Calculated properties

Crystal; Symmetry; Case; Theory; Remark; Result
reactant complex of the gas-phase abstraction Ti(N(CH3)2)2Cl2 + O → Ti(CH3NCH2)(N(CH3)2)Cl2 + OH; -; triplet state; r2SCAN-D4//ωB97X-D3(BJ); not checked against measurements; ΔH(298 K) relative to separated reactants -335.5 kJ/mol
Si(100)-(2×1), with one OH and one H on each dimer, and every OH on the same side of the row; -; "reaction O-H* + O-InMe2* → (O)2InMe* + CH4 (later ligand exchange; following O-H* + InMe3 → O-InMe2* + CH4; the grafted In is bonded to one O and one OH of the surface), 1.18 nm² cell"; HSE06-D3(BJ)//r2SCAN+rVV10 with a CCSD(T) cluster correction; not checked against measurements; "energy of the separated products relative to the initial state 0.04 eV; ΔE to the adsorbed products (before desorption) -0.17 eV; ΔE for desorption of the volatile product 0.21 eV"
V_O with added H near the a-ZrO2/a-Al2O3 interface; -; within non-crystalline Al2O3, 0.1 Å from interface no. 1; r2SCAN; "one site in one model; a nearby site is lower; a lower state of another sort isn't counted; not checked against measurements"; detachment energy of hydrogen as a free atom, with the charge state staying at 0 3.58 eV
In monomer on Al(110); -; -; RPBE; the same calculation in r2SCAN+rVV10 missed its lab check on barriers; "Ed (hopping, easiest direction) 0.341 eV; adatom migration barrier for hopping in the second most favorable direction 0.517 eV; exchange diffusion barrier with a surface atom 0.543 eV"
α-quartz SiO2(0001) with 9.7 geminal silanols per nm²; -; "surface O atom (bonded to H and Si, and to Al of the adsorbate; donating an H bond to O; level with the adsorbate-free surface's top heavy atom) beside the adsorbed product of the step O-H* + AlMe3 → O-AlMe2* + CH4, coverage 0.70 per nm²"; HSE06 ΔSCF on r2SCAN+rVV10 geometries; "its lab check passed, but had no case like this; the product may have lower forms"; "O 1s core ionization energy (relative to the vacuum level of the surface with no adsorbate, calibrated using one experimental peak) 539.32 eV; ΔEB(O 1s) relative to the substrate line 1.34 eV"
bare Rh(111); -; "Cl atom (bonded to P; one of 2 alike) of intact adsorbed PCl3, coverage 1.01 per nm²"; r2SCAN ΔSCF on r2SCAN+rVV10 geometries; "not checked against measurements; at best metastable, as a reacted form is lower"; "ΔBE(Cl 2p3/2) vs. Cl bonded to P in PCl3(g) (adsorbate-free surface work function Φ added) -2.05 eV; Cl 2p3/2 BE shift, initial-state part (adsorbate-free surface WF added, reference: Cl bonded to P in gas-phase PCl3) 0.57 eV; electronic relaxation part of the work-function-corrected chlorine 2p3/2 XPS shift vs. Cl attached to P in PCl3 vapour (Φ of the adsorbate-free surface added) -2.62 eV"
amorphous InGaZnO4 surface model (OH coverage = 6.9 nm⁻²); -; band of the antisymmetric C-H stretch of CH2 bonded to C and O (3 modes per cell) at the reacting site after the step O-H* + Si(OEt)4 → O-Si(OEt)3* + EtOH, supercell cross-section 1.2 nm²; r2SCAN+rVV10; "not checked against measurements; one small patch, and a learned potential made the glass; the product may have lower forms"; IR intensity per cell from the dynamic dipole normal to the surface 12 km/mol
monoclinic zirconium(IV) oxide; P21/c, No. 14; Nb replacing Zr neighboring the O vacancy, charge -1, spin 1, on the O site with 4 Zr at a mean 2.21 Å, about C1 symmetry, nucleus: Zr with 6 O at 2.01 to 2.32 Å, 3.3 Å from the atom with the most spin; r2SCAN on HSE06 geometries; -; spin density integrated over the atom's Voronoi cell -0.007 electrons
free-standing (100) slab of tetragonal (P42/nmc) Hf0.5Zr0.5O2 with 8 cation layers; -; indices in the a, b, c = 3.6, 3.6, 5.2 Å setting, Hf/Zr alternating plane by plane, after adsorption of 3 NH3 per side per 37 Å² cell; r2SCAN+rVV10; "not checked against measurements; the bare film is only metastable"; integral adsorption energy per NH3, starting from the uncovered film (negative for exothermic uptake) -1.197 eV
a-In-Ga-O (cation ratio In:Ga = 2:1); -; "In atom (bonded to 5 O; 2.92 Å from the defect) at an O vacancy holding one H (charge +1; as H on metal; the missing O was bonded to 1 In and 2 Ga; nearest metals Ga at 1.9 Å, Ga at 2.5 Å, In at 2.6 Å, In at 2.9 Å and Ga at 3.6 Å)"; r2SCAN; "not checked against measurements; a learned potential made the glass; without the cell's charged background, about 0.2 eV higher per unit of positive charge; with the core hole its sign may differ"; "initial-state indium 1s core-electron binding energy minus its mean value in the film without defects 0.49 eV; In 1s binding energy shift without final-state effects, relative to the same atom in the absence of the defect 0.05 eV"
Zn2SnO4 (P4122) containing 7.7×10²⁰ cm⁻³ substitutional W on Zn sites (3.12% site fraction); -; neutral dopant in a periodic supercell, site coordinated by 6 O, undoped r2SCAN lattice parameters, site symmetry 2, without SOC; LAK on r2SCAN geometries; not checked against measurements; "W share of the CB edge 22 %; CBM spin splitting (minority − majority) -0.051 eV"
diffusion of subsurface H toward the Ni/Si-terminated NiSi(010) surface; -; b < a < c setting, least strongly bound H of an adlayer of 10.4 nm⁻² (6/cell), others kept on the surface, most stable subsurface site (≤ 2.15 Å deep) → most stable surface site; RPBE on rescaled rev-vdW-DF2 geometries; not checked against measurements; overall barrier height excluding zero-point energy 0.20 eV
F⁻-assisted Si–O hydrolysis step in the aqueous etching of SiO2 (modeled by the SiF3-OSi(OH)3 cluster); -; 3 extra explicit H2O, [etchant] = 1 M, associative pathway; ωB97M-V/SMD//B3LYP-D4; "this method missed its lab check; another of the molecules may react from a side branch more easily"; "gas-phase electronic component of the free-energy barrier at 25 °C 83.2 kJ/mol; implicit solvation contribution to the free energy barrier at 25 °C -46.7 kJ/mol; ΔZPE‡ at 25 °C -2.8 kJ/mol; thermal enthalpy contribution to ΔG‡ at 25 °C -4.9 kJ/mol; entropic contribution (−TΔS‡) to the Gibbs free energy of activation at 25 °C 12.0 kJ/mol"
dipalladium silicide (Pd2Si); P-62m, No. 189; interstitial C (C_i) diffusion; r2SCAN; "not checked against measurements; one hop wasn't confirmed by a DFT saddle, so a barrier may be higher"; "Em along [001] (no ZPE) 1.33 eV; ZPE-corrected diffusion barrier along [001] 1.33 eV"
bixbyite In2O3; Ia-3; interstitial F next to interstitial H, net spin 1 μB at charge +1 and 0 μB at charge 0; HSE06; -; "configuration coordinate displacement ΔQ for the +1/0 transition 3.07 amu^½ Å; largest single-atom relaxation between charge states +1 and 0 0.16 Å"
H-terminated Ge(111) (one H per surface Ge atom); -; "etch step Cl2(g) → Cl (on a further Ge) + Cl (on a further Ge), with the surface's Ge-Ge and Ge-Ge parted, and Ge-H formed (the first reaction of Cl2 near the Ge-Ge back bond of (*Ge)GeCl3; once the site has reacted with 2 HCl), supercell cross-section 1.25 nm²"; transition-state theory on RPBE//r2SCAN+rVV10; "r2SCAN+rVV10 missed its lab check on barriers; another bond may react more easily"; "log10 of the reaction rate per free site in s⁻¹ from the gas phase at 1 Torr and 25 °C -11.4; log10 of the reaction rate per free site in s⁻¹ from the gas phase at 1 Torr and 250 °C -5.2; log10 of the reaction rate per free site in s⁻¹ from the gas phase at 1 Torr and 600 °C -1.7"